When the dissociation of adsorbed SiF₃CH₃ into adsorbed CH₃ and SiF₃ on the Si-terminated C54 TiSi₂(111) surface is calculated with rev-vdW-DF2, the C–Si distance in the transition state, breaking bond is 2.15 Å, the magnitude of the imaginary frequency at the transition state in the rigid-slab approximation is 183 cm-1, the net atomic Bader charges summed over the adsorbate in the transition state is -0.36 e and the ZPVE correction to the forward barrier height is -0.04 eV. We ran HSE06 ΔSCF on r2SCAN+rVV10 geometries on a Ga atom (in CH3Ga; bonded to C, and to 3 O of the surface) of the adsorbed product of the step O-H* + O-GaMe2* → (O)2GaMe* + CH4 (earlier: GaMe3 binds at O-H and loses Me as CH4) on OH-terminated amorphous InGaZnO₄ (6.9 OH nm⁻²) (coverage = 0.86/nm2) (remark: its lab check passed, but had no case like this; one small patch, and a learned potential made the glass; the surface is metastable, as it has a lower form; its calibration, in a metal, may not carry over; the product may have lower forms) and found that its Ga 2p3/2 XPS peak position on a binding-energy scale zeroed at the adsorbate-free surface's vacuum level and calibrated with one measured line is 1122.16 eV. When the reaction CH3Cl* → CH3* + Cl* on Si-terminated MnP-type RhSi(011) (axes b < a < c) is calculated with rev-vdW-DF2 (remark: this method missed its lab check), the reaction barrier measured from the adsorbed reactant is 0.67 eV and the transition-state energy referenced to the vapour-phase reactant is 0.23 eV. When Co diffusing by the vacancy mechanism in AlTi₂C (P6₃/mmc) (replacing aluminum, with an aluminum-site vacancy as its partner) is calculated with RPBE on r2SCAN geometries (remark: not checked against measurements), the solute–vacancy binding energy (positive = attractive) is 0.24 eV. We ran ωB97X-D3(BJ) on gaseous C2HF3 (name: trifluoroethylene) and found that its zero-point vibrational energy (ZPVE) is 0.809 eV, its ω_min (harmonic) is 236 cm-1 and its highest normal-mode frequency (harmonic) is 3274 cm-1. We ran DFT (r2SCAN) on Ru interstitial in a-Zn₂SiO₄ (q = +2, average of the lowest-energy sites of the cells) (remark: a learned potential made the glass) and found that its Bader charge of Ru is 1.19 e and its total spin magnetic moment is 2 Bohr magnetons. When the reaction Hf(NMe2)4 → C8H23HfN4* + H* (by C-H scission; Hf(NMe2)4 = tetrakis(dimethylamido)hafnium) at a full inhibitor layer of pyridine (bound by pyridine → C5H4N* + ½ H2; 4.6 per nm²), less one molecule per cell, on clean Mo(110) (in-plane cell area 1.54 nm²) is calculated with rev-vdW-DF2//r2SCAN+rVV10 (remark: not checked against measurements), the ETS − E(separated reactants) is 0.42 eV, the reaction barrier from the adsorbed state is 0.96 eV, the ΔETS = ETS(with inhibitor) − ETS(without inhibitor), best site on each surface is 3.24 eV and the reaction energy before product desorption, relative to the separated reactants is -0.16 eV. We ran CCSD(T)//ωB97X-D3(BJ) on the gas-phase ion-pair formation e⁻ + SnI → Sn⁺ + I⁻ + e⁻ (remark: not checked against measurements) and found that its thermodynamic threshold (T = 0 K) is 6.86 eV. We ran r2SCAN + T-matrix and Boltzmann transport on an Al-for-Si substitution in zinc-blende Ge₀.₅Si₀.₅ (F4̄3m) (ordered approximant, net defect charge -1 e, 1×10²⁶ defects/m³, e-ph scattering omitted) (remark: this method missed its lab check on dopants that give free carriers; the change in the bonds probably reaches beyond the atoms calculated; the real, disordered material conducts heat much less well) and found that its average defect scattering rate of 0.5 THz phonons from mass contrast alone is 2.2e-06 ns⁻¹, its average defect scattering rate of 1 THz phonons from mass contrast alone is 3.8e-05 ns⁻¹, its average defect scattering rate of 1.5 THz phonons from mass contrast alone is 0.00021 ns⁻¹, its average defect scattering rate of 2 THz phonons from mass contrast alone is 0.00087 ns⁻¹, its average defect scattering rate of 3 THz phonons from mass contrast alone is 0.011 ns⁻¹ and its average defect scattering rate of 4 THz phonons from mass contrast alone is 0.012 ns⁻¹. We ran r2SCAN on r2SCAN+rVV10 geometries on an O atom (bonded to C, and to Hf of the surface; O-C 1.27 Å, O-surface Hf 2.20 Å) of intact adsorbed CoCp(CO)2 on hydroxylated m-HfO₂(1̄11) slab with 2.3 singly coordinated and 2.3 bridge-bonded OH groups per nm² of surface (coverage = 0.76/nm2) (remark: a bond of the surface opens) and found that its Bader charge on O in the ground state is -1.28 e, its final-state partial charge on O from Bader analysis, including the charge of the core hole is -0.76 e and its ΔN_Bader of the adsorbate (core-hole state minus ground state, overestimates charge transfer) is 0.28. When an O atom (bonded to 3 In and 1 Zn; 2.96 Å from the defect) at an O vacancy holding one H (charge +1; as H on metal; the missing O was bonded to 2 In, 1 Ga and 1 Zn; nearest metals Ga at 2.0 Å, Zn at 2.2 Å, In at 2.4 Å, In at 2.6 Å and In at 2.8 Å) in amorphous 4:1:1 indium-gallium-zinc oxide is calculated with HSE06 on r2SCAN geometries (remark: such values missed their lab check; a learned potential made the glass), the ¹⁷O NMR quadrupolar coupling parameter C_Q is -2.02 MHz. We ran HSE06 on r2SCAN+rVV10 geometries on a freestanding (001)-oriented tetragonal ZrO₂ (P42/nmc) thin film with a thickness of 8 cation layers (indexed with a = 3.6 Å, b = 3.6 Å, c = 5.2 Å, 2 × (O → 2 F) per 26 Å² surface cell on each side) (remark: not checked against measurements) and found that its ΔE_bulk of the parent phase relative to the m-phase (P21/c) is 95.3 meV per cation. We ran r2SCAN molecular dynamics on one impact of a neutral 15 eV He atom on bare W(100) (incident along the normal, on a line that passes 1.18 Å from W at the top and 1.79 Å from W at the top, slab at 0 K, at the moment of the greatest force on the projectile) (remark: one trajectory, not a mean) and found that its projectile force F_proj is 18.6 eV/Å, its distance between the projectile and the nearest W atom is 1.35 Å, its depth of the impinging particle referenced to the topmost atom of the host (positive downwards) is -0.56 Å and its kinetic energy E_kin of the bombarding particle is 8.63 eV. When a C atom (in CO2; bonded to 2 O, and to C of the surface) of reacted CO2 (turned into C2H3O2 (with CH3 from the slab, on Si)) on α-cristobalite SiO2(101) with 2.4 OSiMe3 and 2.4 OH per nm² (coverage 0.61 per nm²) is calculated with r2SCAN ΔSCF on r2SCAN+rVV10 geometries (remark: not checked against measurements; one of several forms of this termination; other products may be lower), the initial-state part of BE(C 1s) − BE(1s of C bonded to 2 O in CO₂ gas) is -1.21 eV. When the reaction AlCl₃(NH₃)(g) + e⁻ → AlCl₃(g) + NH₃⁺(g) + 2e⁻ is calculated with r2SCAN-D4//ωB97X-D3(BJ) (remark: not checked against measurements), the thermodynamic threshold (T = 0 K) is 11.53 eV. When the reaction Ru(acac)3* → Ru(acac)2* + acac* on Ru(0001) precovered with 1.3 acac per nm² (1.59 nm² cell, acac: acetylacetonate) is calculated with rev-vdW-DF2 (remark: this method missed its lab check on clean surfaces' barriers; the barrier may be too high, as the path starts above the reactants' lowest state; any barrier to entering the layer is left out; DFT didn't follow the whole path), the transition-state energy referenced to the vapour-phase reactant is -1.62 eV.